Calculated properties

Compound & Symmetry & Case & Theory & Remark & Result \\
\hline
baddeleyite (ZrO$_{2}$) & - & Ru-for-Zr substitution & hybrid DFT (HSE06) & less sure for a partly filled d or f shell; a charge may not be stable; the host's gap may be too narrow & (-2/-4) thermodynamic transition level below the conduction band edge 0.26 eV \\
antipolar Pbca-Hf$_{0.5}$Zr$_{0.5}$O$_{2}$ with 6.25% of the host cations replaced by calcium and 3.12% of the oxygen sites left vacant to compensate & - & film constrained in plane to the (001) net of the polar phase, biaxially strained by 0%, own lowest-energy orientation, alloy modeled by one Hf$_{15}$Zr$_{15}$Ca$_{2}$O$_{62}$ SQS & HSE06 on r2SCAN+rVV10 geometries & not checked against measurements & ΔE relative to the polar Pca2_1 film -11.5 meV per formula unit \\
amorphous Ga2O3 & - & Ga atom (bonded to 4 O; 3.56 Å from the defect) at an O vacancy holding one H (charge +1; as H on metal; the missing O was bonded to 3 Ga; nearest metals Ga at 1.8 Å, Ga at 2.1 Å, Ga at 2.4 Å, Ga at 3.2 Å and Ga at 3.5 Å) & DFT (r2SCAN) & such values missed their lab check; a learned potential made the glass & C_Q(⁷¹Ga) 16.6 MHz; η$_{Q}$ 0.20 \\
hydroxylated α-Al2O3(0001), with 5.1 terminal OH and 5.1 bridging OH per nm² & - & surface O atom (bonded to 2 H and Al; donating an H bond to O; 0.3 Å below the adsorbate-free surface's top heavy atom) beside reacted SiMe3Cl (split into C3H9Si (on O) and Cl (on Al)), coverage 0.73 per nm² & r2SCAN+rVV10 & other products may be lower & min. O-H bond distance 0.97 Å; longest O–H bond length 1.02 Å; O–Al bond length 1.92 Å; d(H···O) of the donated H-bond 1.57 Å \\
monoclinic HfO2 & P21/c & Zr on Hf's site next to interstitial F, charge -1 & DFT (r2SCAN) & - & mean QTAIM charge q(O) of 2 atoms 3.0 Å from the centre of the defect -1.29 e; Bader charge of one O atom 3.1 Å from the defect center -1.35 e; Bader charge of one Hf atom 3.2 Å from the defect center 2.67 e; Bader charge of one O atom 3.2 Å from the defect center -1.34 e; Bader charge of one O atom 3.3 Å from the defect center -1.33 e; Bader charge of one O atom 3.4 Å from the defect center -1.36 e \\
Mo(110) with no preadsorbed species & - & band of the symmetric Mo-N stretch of NH bonded to two Mo and N (mixed with the skeletal bend at NH bonded to two Mo and N; one mode per cell) at the reacting site after the step N2H4 → NHNH2* + H* (N2H4 dissociates at a bond to H), A$_{cell}$ = 1.1 nm² & DFT (PBEsol) & such values missed their lab check in r2SCAN+rVV10; the product may have lower forms & harmonic vibrational wavenumber ν̃ 504 cm^-1 \\
saddle point for P migration into the Ru(10$\bar{1}$1) surface & - & 1.5 P/nm², most stable surface site ↔ most stable subsurface site at 2.15–4.3 Å depth & rev-vdW-DF2 & the saddle leads to a state with a displaced host atom & z(P) − z(top atoms of clean surface) -2.97 Å; minimum P–Ru interatomic distance 2.11 Å; partial charge on P from Bader analysis 0.18 e \\
bare AlN(10$\bar{1}$0) surface & - & N atom (in C5H16NSi2; bonded to H and 2 Si, and to Al of the surface) of reacted SiMe3(NHSiMe3) (split into C5H16NSi2 (on Al and N) and CH3 (on Al)), adsorption density 0.59 nm⁻² & r2SCAN on r2SCAN+rVV10 geometries & other products may be lower & Bader atomic charge q(N) in the electronic ground state -1.99 e; Q$_{Bader}$ of N (final state, incl. core-hole charge) -1.59 e; core-hole-induced increase in the adsorbate's Bader electron count (overestimates CT) 0.18 \\
NbAl3 & I4/mmm & Mo on Al's site, the lowest of the inequivalent sites & DFT (r2SCAN) & - & q$_{Bader}$(Mo) -0.76 e; Mo magnetic moment 0.55 Bohr magnetons; defect relaxation volume 2.9 Å³; minimum Mo-Nb distance 2.75 Å; minimum Mo-Al distance 2.86 Å \\
reconstructed amorphous SiO$_{2}$ with free OH, plus 5.5 HF per nm² & - & recoil ejection of HF from the surface, HF launched outward along the normal with 1.144 eV, all its atoms at one velocity, no covalent anchoring, F sitting 2.78 Å lower than the highest atom, cell area 1.45 nm², 0 K, one run & r2SCAN molecular dynamics & may be off, as the trajectory didn't conserve energy well; a learned potential made the glass & ΔPE at 16.3 fs 0.07 eV; ΔPE at 32.8 fs 0.16 eV; ΔPE at 49.3 fs 0.22 eV; ΔPE at 68.8 fs 0.28 eV; ΔPE at 88.3 fs 0.35 eV; ΔPE at 109.3 fs 0.41 eV \\
bare In0.5Ga0.5As(110) & - & Cl atom (bonded to Ga of the surface) of reacted SiH2Cl2 (split into ClH2Si (on As) and Cl (on Ga)), coverage 0.69 per nm² & r2SCAN ΔSCF on r2SCAN+rVV10 geometries & not checked against measurements; the alloy is an ordered stand-in; other products may be lower & Cl 2p3/2 binding energy minus that of Cl bonded to Si in gaseous SiH$_{2}$Cl$_{2}$ -3.67 eV; initial-state contribution to the chlorine 2p3/2 chemical shift from chlorine bonded to silicon in SiH$_{2}$Cl$_{2}$ vapour -1.31 eV; core-hole screening part of the Cl 2p3/2 CLS relative to Cl bonded to Si in an isolated SiH$_{2}$Cl$_{2}$ molecule -2.36 eV \\
wurtzite ZnO & P63mc & Cu on Zn's site next to a vacancy of O, charge 0, spin 1/2, about Cs symmetry, nucleus: O with 1 Cu at 1.91 Å and 3 Zn at 2.00 Å, 1.91 Å from the atom with the most spin & DD-PBE0 on HSE06 geometries & this charge is never the stable one & a$_{iso}$(¹⁷O) -42.2 MHz; ¹⁷O dipolar hyperfine coupling T (A∥ = a$_{iso}$ + 2T) -19.9 MHz; oxygen-17 quadrupole coupling constant (QCC) -2.44 MHz; Voronoi spin population of the atom 0.115 electrons \\
Ru(OH)* → Ru* + OH* step on aluminum/ruthenium-terminated RuAl(110) & - & - & rev-vdW-DF2 & this method puts whole depositions too far uphill & ΔE$_{rxn}$ (species adsorbed separately) 0.05 eV \\
3C-SiC & F-43m & interstitial N, net spin 0 μB at charge +1 and 1 μB at charge 0 & DFT (r2SCAN) & the spin is unsure; a lower electronic state was found & configuration-coordinate difference ΔQ between the q = +1 and q = 0 equilibrium geometries 0.80 amu^½ Å; largest atomic displacement between the +1 and 0 charge states 0.07 Å \\
diamond cubic Si & Fd-3m & Au on Si's site next to Ga on Si's site, charge 0, spin 1, about C3v symmetry, nucleus: Si with 4 Si at 2.34 to 2.36 Å, 3.91 Å from the atom with the most spin, mean of 6 alike & hybrid DFT (HSE06) & the ground state is unsure; the isotropic part lacks core polarization & isotropic hyperfine interaction with the ²⁹Si nucleus -3.99 MHz; ²⁹Si anisotropic hyperfine parameter b (with A∥ = a + 2b) -1.98 MHz \\
CH2CHCHCH2 adsorbed on Al-terminated Ni2Al3(10-11) & - & - & optB88-vdW//rev-vdW-DF2 & the same calculation in rev-vdW-DF2 missed its lab check & adsorption energy E$_{ads}$ (negative = bound) -2.60 eV; formation energy ΔE$_{f}$ with respect to gaseous CH$_{4}$ and H$_{2}$ 2.10 eV \\